DFT results

RuO4 adsorbed on OH/H2O-terminated GaN(0001), 3 OH and 1 H2O per 4 top Ga atoms, intact molecule, surface coverage 0.95 nm^-2 / r2SCAN+rVV10 (remark: the slab has an unscreened polarization field; the surface is metastable, as it has a lower form) / d_min(H···O) for O-H···O hydrogen bonds donated by the surface: 2.11 angstrom / largest Ru-O bond length change upon adsorption: 0.006 angstrom